First-principles data

unsupported (011) nanosheet comprising 8 cationic layers of orthorhombic Pca21-HfO$_2$, polar axis: c, cell: 1x2 (74 Å²), positive face: F⁻ added, negative face: F replaces O, 1 of each per cell by one-shot HSE06 on r²SCAN+rVV10 orbitals and geometries (remark: not checked against measurements; the bare film is only metastable) => ionisation energy minus that of the adsorbate-free film (taken from the bulk valence band edge, mean of both sides) 1.12 eV
clean ruthenium (0001) surface, ordered monolayer of the amine C10H6F17N (R-NH2 → RNH2*, R = 1H,1H,2H,2H-perfluorodecyl), surface density 2.27 molecules per nm², 1 in each cell by rev-vdW-DF2 (remark: this kind of calculation missed its lab check; such changes were mostly too negative) => change in work function after coating (Δφ) -1.08 eV
monoclinic zirconium oxide, point defect Pd$_{\mathrm{Zr}}$, net spin moment: 0 μB for charge -2, 1 μB for charge -3 by DD-r²SCAN (remark: the host also self-traps holes; such values missed their lab check) => vertical transition energy for radiative hole capture, initial charge state -3 3.12 eV, vertical hole photoionization energy of the defect in charge state -2 5.78 eV
amorphous InZnO_x (In/Zn = 2/1), In atom (bonded to 6 O; 3.68 Å from the defect) at an O vacancy (charge 0; the missing O was bonded to 3 In; nearest metals In at 1.6 Å, In at 2.0 Å, In at 2.4 Å, Zn at 3.1 Å and In at 3.5 Å) by LAK on r²SCAN geometries (remark: such values missed their lab check, which had only other elements; a learned potential made the glass) => ¹¹⁵In NMR quadrupolar coupling parameter C_Q -92 MHz
bare silicon (100) surface with p(2×2) buckled dimers, reaction SiMe3(NHSiMe3) → SiMe3* + NHSiMe3* (dissociative adsorption), cell area 1.18 nm² by r²SCAN+rVV10 => length of the new Si-Si bond in the product 2.35 Å, d_N–Si (newly formed bond, final state) 1.73 Å
hydroxylated α-cristobalite SiO$_2$(101) (single silanols, 4.9 OH/nm²), band of the O-H stretch of hydrogen-bonded OH bonded to Si (the 3rd highest in wavenumber of 3 such; one mode per cell) at the reacting site after the step O-SiMe3* + Sn(NMe2)4 → O-Sn(NMe2)3* + SiMe3(NMe2) (earlier: SiMe3(NMe2) binds at O-H and loses NMe2 as HNMe2), 1.6 nm² surface cell by PBEsol (remark: such values missed their lab check in r2SCAN+rVV10; the product may have lower forms) => vibrational frequency in the harmonic approximation 2510 cm-1
magnesia (MgO), point defect Au$_{\mathrm{Mg}}$, net spin moment: 2 μB for charge +1, 1 μB for charge 0 by HISS + one-dimensional multiphonon theory with HSE06 coupling (remark: the spin is unsure; the carrier changes its orbital on the way; other routes probably dominate; such values missed their lab check badly, and real capture can be far faster) => hole trapping cross-section at 300 K, direct multiphonon mechanism, trap charge 0 before capture 2e-24 cm²
the reaction AlClF* → AlF* + Cl* on Al/Ru-terminated RuAl(110) by r²SCAN+rVV10//rev-vdW-DF2 (remark: the same calculation in rev-vdW-DF2 missed its lab check; the slab's lower magnetic state isn't used) => barrier height from the adsorbed reactant to the transition state 0.11 eV
Si-O bond cleavage of cluster Si(C$_6$H$_5$)(OH)$_2$-OSiH$_3$ (modelling a low-k film or a silane monolayer) by aqueous HF, 3 additional explicit water molecules, 1 M etchant, associative mechanism by ωB97M-V/SMD//B3LYP-D4 (remark: this method missed its lab check) => ΔG‡ at 25 °C (maximum rise in G from the reactants or any prior minimum) 52.4 kJ/mol, base-10 logarithm of the per-bond Eyring rate in s⁻¹ at 25 °C and an etchant concentration of 1 mol L⁻¹ 3.6, log10 k$_{Eyring}$ (second order, per bond, k in L mol⁻¹ s⁻¹, dilute limit, 25 °C) 3.6
TiSi (Pnma), randomly placed Ti atoms on Si sites, 3.1 per 100 lattice sites, or 6% of the Si sites, begun with parallel moments by LDA on PBEsol geometries (remark: relaxed without spin) => N(E$_F$) 0.54 states/(eV atom)
orthorhombic (Pca2_1) Hf$_{0.5}$Zr$_{0.5}$O$_2$(001) ferroelectric capacitor with N-terminated TiN(111) electrodes at zero bias, 8-cation-layer ordered-alloy film, NaCl-type TiN coherently strained to it, single domain, atomically abrupt interfaces, cubic fluorite as the polarization reference by r²SCAN+rVV10 (remark: not checked against measurements; an electrode reconstructed) => out-of-plane polarization P$_z$ of the film's central structure, evaluated at zero field with cubic fluorite as the reference 69.0 μC/cm², D (mid-film) 73.0 μC/cm², mid-film ε$_⊥$ (vs. bulk clamped to the film's in-plane lattice) -0.7 %
adlayer of CuCp on Al/Cu-terminated η2-CuAl(001) (axes b < c < a), supercell area of 1.23 nm² by rev-vdW-DF2 => electron work function at a surface coverage of 3.2 nm⁻² 4.15 eV, layer-averaged Bader charge of the adsorbates at a surface density of 3.2 nm⁻² -0.80 e, electron work function at a surface coverage of 4.1 nm⁻² 4.64 eV, layer-averaged Bader charge of the adsorbates at a surface density of 4.1 nm⁻² -0.73 e, electron work function at a surface coverage of 4.9 nm⁻² 4.72 eV, layer-averaged Bader charge of the adsorbates at a surface density of 4.9 nm⁻² -0.62 e
interstitial Sb in amorphous Ti$_{37}$Al$_{27}$C$_{36}$, relaxed from the largest voids, site-averaged by RPBE on r²SCAN geometries (remark: the same calculation in r2SCAN missed its lab check; a learned potential made the glass; other atoms move most in some hops; an estimate, as the glass settled further at some sites; single hops understate the barrier to diffusion) => solution energy at the saddle point of the lowest-barrier hop, relative to bulk Sb 2.81 eV
silicon carbodiimide nitride (Si$_2$CN$_4$) (#41), point defect Pd$_{\mathrm{Si}}$ by DD-RSH-CAM (remark: less sure for a partly filled d or f shell; a charge may not be stable; the carriers may be the host's own) => ε(4-/3-) − E$_v$ 7.24 eV, E$_c$ − ε(4-/3-) 0.22 eV
amorphous In-Ga-Zn oxide (In:Ga:Zn = 3:2:1), In atom (bonded to 6 O; 3.61 Å from the defect) at an O vacancy (charge +2; the missing O was bonded to 1 In, 1 Ga and 2 Zn; nearest metals Ga at 2.3 Å, Zn at 2.3 Å, Zn at 2.5 Å, In at 2.6 Å and Zn at 3.1 Å) by HSE06 on r²SCAN geometries (remark: such values missed their lab check, which had only other elements; a learned potential made the glass) => ¹¹⁵In NMR quadrupolar coupling parameter C_Q -205 MHz
surface step AlCl3* + NiCl2* → AlCl4* + NiCl* on the aluminum-terminated (100) face of NiAl by RPBE//rev-vdW-DF2 (remark: close to its periodic image, so may depend on the cell's size) => E$_{TS}$ − E$_{IS}$, with the reactants adsorbed separately as the initial state 0.93 eV
copper dialuminide (CuAl$_2$) (#140), niobium diffusion by exchange with a vacancy, at an Al lattice site with a paired Al vacancy, rich limits bounded by the pure elements or by spontaneously forming vacancies, no competing compounds included by optB86b-vdW on r²SCAN geometries (remark: the same calculation in r2SCAN missed its lab check; diffusion in real samples may be far faster) => E$_a$ for diffusion, equilibrium c$_v$, Cu-rich 1.83 eV, E$_a$ for diffusion, equilibrium c$_v$, Al-rich 2.07 eV
amorphous Ga-Zn oxide (Ga:Zn = 1:1), Zn atom (bonded to 4 O; to 5 O without the defect; 2.75 Å from the defect) at an O vacancy (charge +2; the missing O was bonded to 1 Ga and 3 Zn; nearest metals Ga at 2.1 Å, Zn at 2.7 Å, Zn at 2.8 Å, Zn at 2.9 Å and Ga at 3.2 Å) by r2SCAN (remark: not checked against measurements; a learned potential made the glass; includes a lasting rearrangement of the glass; without the cell's charged background, about 0.2 eV higher per unit of positive charge; with the core hole its sign may differ) => ΔE$_B$(Zn 1s, initial state) with respect to the pristine-film Zn average -0.13 eV, Zn 1s binding energy shift in the initial-state approximation, relative to the same atom without the defect -0.16 eV
bond-breaking step that turns adsorbed CH$_3$CH(CH$_2$)NCHCNC(CH$_3$)CH$_3$ into adsorbed CH$_3$CH(CH)NCHCNC(CH$_3$)CH$_3$ plus hydrogen adatom on Co/Si-terminated CoSi$_2$(110) by r²SCAN+rVV10//rev-vdW-DF2 (remark: not checked against measurements) => reaction energy for separately adsorbed reactants and products -0.01 eV
Ge(100)(2×1) with two I atoms per dimer (one on each Ge), etch step F2(g) → F (on a further I) + F (on a further I), with none of the surface's bonds parted, and I-I formed (the first reaction of F2 near the Ge-Ge dimer bond of (*Ge)2(*GeI)GeI), cell area 1.28 nm² by r²SCAN+rVV10 (remark: its k-points omit Γ, so the gap may be too wide) => vacuum-aligned HOMO level of the starting slab -5.55 eV, slab conduction band minimum (CBM) including surface states, relative to vacuum, before reaction -4.42 eV
aluminum (Al) (#225), randomly placed I atoms on Al sites, 5.8 defects per 100 lattice sites by LDA on PBEsol geometries (remark: the lattice partly rebuilt itself on relaxing; a cell changed shape, which a film might not allow) => N(E$_F$) 0.41 states/(eV atom)
gaseous Mo(NHSiH2NHSiH2N(CH3)2)(N(CH3)2)3 by PW6B95-D3(BJ)//ωB97X-D3(BJ) => spin-splitting energy E(S = 1) − E(S = 0) 24.3 kJ/mol
rock salt AlN with As on 2.08% of the anion sites, no applied stress or strain, modeled with an Al$_{48}$N$_{47}$As cell by LDA (remark: the same calculation in r2SCAN+rVV10 missed its lab check) => energy above the wurtzite phase 257.4 meV per formula unit
HfZrO4 (Pc), Sr on Hf's site next to W on Hf's site, polar orthorhombic phase, Hf and Zr in alternate (001) planes, charge -2, spin 1, about C1 symmetry, nucleus: Zr with 7 O at 2.04 to 2.25 Å, 3.43 Å from the atom with the most spin by DD-PBE0 on HSE06 geometries (remark: hardly checked against measurements for such a metal; the isotropic part lacks core polarization) => axial hyperfine parameter b of ⁹¹Zr (defined by A∥ = a + 2b) 0.28 MHz